Calculated properties

orthorhombic hafnium vanadium boride HfVB₂ (Pmn2₁) (at the lattice parameters of HfTiB₂) was studied in PBEsol, where its density of states within about 0.2 eV of the Fermi energy equals 0.430 states/eV per atom. orthorhombic platinum palladium nickel silicide PtPd₂Ni₃Si₃ (Amm2) (-1.6% equibiaxial strain in (010)) was studied in PBE, where its density of states within about 0.2 eV of the Fermi energy equals 0.246 states/eV per atom, its elastic strain energy equals 4.399 meV/atom and its average in-plane stress (tensile positive) equals -3.673 GPa. Within r2SCAN, cubic HfAu intermetallic (Pm3̄m) is found to have a density of states within about 0.2 eV of the Fermi energy of 1.200 states/eV per atom and a ⟨v_F⟩ of 3.979 10⁵ m/s. A two-dimensional structure of molybdenum zirconium tantalum telluride MoZrTaTe₆ was studied in r2SCAN, where its density of states within about 0.2 eV of the Fermi energy equals 0.499 states/eV per atom, its spin polarization ratio near the Fermi energy equals -11.86 % and its maximum spin magnetic moment on a single atom equals 1.576 μB. orthorhombic Fe₅Ni₃ intermetallic (Cmmm) (+1.2% equibiaxial strain in (100)) was studied in LDA (remark: doubtful), where its density of states within about 0.2 eV of the Fermi energy equals 1.331 states/eV per atom, its spin polarization ratio near the Fermi energy equals 16.92 %, its maximum spin magnetic moment on a single atom equals 1.890 μB, its elastic strain energy equals 4.415 meV/atom and its average in-plane stress (tensile positive) equals 6.126 GPa. trigonal tantalum tin sulfide TaSn₂S₆ (P3̄m1) (at p = 3 GPa) was studied in rev-vdW-DF2, where its density of states within about 0.2 eV of the Fermi energy equals 0.225 states/eV per atom. Within LAK, tetragonal Cr₂MnFe intermetallic (P4/mmm) is found to have a density of states within about 0.2 eV of the Fermi energy of 0.924 states/eV per atom, a spin polarization ratio near the Fermi energy of 37.57 % and a maximum spin magnetic moment on a single atom of 2.600 μB. Within PBE, tetragonal cadmium antimonide Cd₇Sb (P4/mmm) (at the lattice parameters of Cd₇Ge) (remark: doubtful) is found to have a density of states within about 0.2 eV of the Fermi energy of 0.416 states/eV per atom.